First-principles data

TiAg2Al9 [P4/mmm], Mg substituting for Ag, 1 in 8 by DFT-HSE06 => N(E) within ~0.4 eV of EF 0.332 states/eV per atom
Pt2 S2 Se4 Ta1 [P3m1], Ta_Pt^{0} center (next to 3 S and 3 Se), 36-atom cell by vdW-DF-cx => N(E) within ~0.4 eV of EF 0.378 states/eV per atom